Calculated properties

Formula; Space group; Method; Result; experimental value
Mg15BeSnSi15As32; P1; r2SCANh; "theoretical density 3.70 g cm⁻³; formation energy with respect to competing phases 12 meV/atom"; -
MgSnP2; Pna2_1; r2SCAN meta-GGA; "theoretical density 3.40 g cm⁻³; formation energy with respect to competing phases -7 meV/atom; atomization energy per atom 3.35 eV per atom"; -
Pd7InBi13; R3; r2SCAN meta-GGA; "theoretical density 10.89 g cm⁻³; formation energy with respect to competing phases 16 meV/atom; atomization energy per atom 3.12 eV per atom; DOS at EF 0.33 per eV per atom"; -
Hg2Cd2Te3Se; Pmm2; r2SCAN+rVV10; "theoretical density 6.83 g cm⁻³; formation energy with respect to competing phases 30 meV/atom; atomization energy per atom 2.16 eV per atom"; -
Sc7HfV7O29(CO3); Cm; HSE06 hybrid DFT; theoretical density 4.11 g cm⁻³; -
LuNiIn2; Cmcm; r2SCAN meta-GGA; "theoretical density 9.70 g cm⁻³; formation energy with respect to competing phases -4 meV/atom; atomization energy per atom 3.92 eV per atom; DOS at EF 0.37 per eV per atom"; -
BaSc2Te4; Cmcm; r2SCAN meta-GGA; "theoretical density 5.39 g cm⁻³; formation energy with respect to competing phases 44 meV/atom; atomization energy per atom 4.35 eV per atom"; -
Hf12N13; I4/m; r2SCAN meta-GGA; "theoretical density 12.95 g cm⁻³; formation energy with respect to competing phases 14 meV/atom; atomization energy per atom 7.44 eV per atom; DOS at EF 0.23 per eV per atom"; -
LiFePt2; P4/mmm; r2SCAN meta-GGA; "theoretical density 13.94 g cm⁻³; formation energy with respect to competing phases 72 meV/atom; atomization energy per atom 4.84 eV per atom; DOS at EF 0.39 per eV per atom"; -
Y2CuAu3; Cm; r2SCAN meta-GGA; "theoretical density 11.21 g cm⁻³; atomization energy per atom 4.48 eV per atom; DOS at EF 0.403 per eV per atom"; -
Bi3PdGe2O11; Pnnn; r2SCAN meta-GGA; "theoretical density 8.94 g cm⁻³; formation energy with respect to competing phases 38 meV/atom; atomization energy per atom 4.22 eV per atom; DOS at EF 0.18 per eV per atom"; -
Zn20Si20AsN39; P1; r2SCAN meta-GGA; "theoretical density 4.92 g cm⁻³; formation energy with respect to competing phases 46 meV/atom; atomization energy per atom 4.82 eV per atom"; -
ScTa40Sb8Se8; P4/mmm; r2SCAN meta-GGA; "theoretical density 12.16 g cm⁻³; formation energy with respect to competing phases 77 meV/atom; atomization energy per atom 6.66 eV per atom; DOS at EF 0.50 per eV per atom"; -
CuPt2O3; Ama2; r2SCAN meta-GGA; "theoretical density 11.41 g cm⁻³; formation energy with respect to competing phases 27 meV/atom; atomization energy per atom 4.55 eV per atom"; -
Li2MgAl2S5; P2_1; r2SCAN meta-GGA; "theoretical density 2.05 g cm⁻³; formation energy with respect to competing phases 17 meV/atom; atomization energy per atom 4.18 eV per atom"; -
Cd2ScIn5O10F2; I212121; r2SCAN+rVV10; "theoretical density 6.55 g cm⁻³; formation energy with respect to competing phases 52 meV/atom; atomization energy per atom 4.67 eV per atom"; -
Ti3Pd2AuBN2; P2/m; r2SCAN meta-GGA; "theoretical density 9.16 g cm⁻³; formation energy with respect to competing phases 88 meV/atom; atomization energy per atom 5.72 eV per atom; DOS at EF 0.46 per eV per atom"; -
SrCaU2O8; C2/m; r2SCAN meta-GGA; "theoretical density 7.65 g cm⁻³; formation energy with respect to competing phases 5 meV/atom; atomization energy per atom 6.59 eV per atom"; -
Mn2CoSn3; Cmmm; r2SCAN meta-GGA; "theoretical density 7.54 g cm⁻³; formation energy with respect to competing phases 78 meV/atom; atomization energy per atom 3.53 eV per atom; DOS at EF 0.61 per eV per atom"; -
CsTh2Te3; P4/mmm; r2SCAN meta-GGA; "theoretical density 8.15 g cm⁻³; formation energy with respect to competing phases 31 meV/atom; atomization energy per atom 4.57 eV per atom; DOS at EF 0.36 per eV per atom"; -
GeS2 (germanium(IV) sulfide); P4_2/nmc; r2SCAN+rVV10; "theoretical density 3.42 g cm⁻³; formation energy with respect to competing phases 26 meV/atom; atomization energy per atom 3.78 eV per atom"; "GeS2 (orthorhombic, Fdd2): density 3.01 g/cm³ (298 K); GeS2 (phase not stated): cohesive energy 3.63 eV per atom (heats of formation)"
GeAsS3F; C2/m; r2SCAN+rVV10; "theoretical density 3.21 g cm⁻³; formation energy with respect to competing phases 36 meV/atom; atomization energy per atom 3.60 eV per atom"; -
GdAl23TiGe5O48; P1; r2SCAN meta-GGA; "theoretical density 4.16 g cm⁻³; formation energy with respect to competing phases 40 meV/atom; atomization energy per atom 6.18 eV per atom"; -
BeAl2GeO6; Pna2_1; r2SCAN meta-GGA; "theoretical density 4.51 g cm⁻³; atomization energy per atom 6.00 eV per atom"; -
γ-gallium(II) selenide; R3m; rev-vdW-DF2; "theoretical density 4.94 g cm⁻³; formation energy with respect to competing phases -68 meV/atom"; GaSe (phase not stated): density 5.03 g/cm³ (298 K)
NiPt; I41/amd; r2SCAN meta-GGA; "theoretical density 16.03 g cm⁻³; formation energy with respect to competing phases 39 meV/atom; atomization energy per atom 5.26 eV per atom; DOS at EF 1.05 per eV per atom"; -
Ni3Sn4; C2/m; r2SCAN meta-GGA; "theoretical density 8.71 g cm⁻³; formation energy with respect to competing phases 7 meV/atom; atomization energy per atom 4.03 eV per atom; DOS at EF 0.39 per eV per atom"; density 8.65 g/cm³ (298 K)
Fe3Se4 (triiron tetraselenide); C2/m; r2SCAN meta-GGA; "theoretical density 5.70 g cm⁻³; formation energy with respect to competing phases 87 meV/atom; atomization energy per atom 3.77 eV per atom; DOS at EF 0.42 per eV per atom"; density 6.52 g/cm³ (monoclinic, pseudo NiAs type, powder, 293 K, X-ray density from cell, neutron diffraction)
K2SbOF5; P4nc; r2SCAN+rVV10; "theoretical density 3.47 g cm⁻³; formation energy with respect to competing phases 45 meV/atom; atomization energy per atom 3.97 eV per atom"; -
UB6O12; R-3; r2SCAN meta-GGA; "theoretical density 3.02 g cm⁻³; formation energy with respect to competing phases 76 meV/atom; atomization energy per atom 6.66 eV per atom"; -
Cs15Ca16CrI16Br32; Cm; r2SCAN0; theoretical density 3.84 g cm⁻³; -
CuSbTe; P-3m1; r2SCAN meta-GGA; "theoretical density 6.14 g cm⁻³; atomization energy per atom 2.95 eV per atom; DOS at EF 0.254 per eV per atom"; -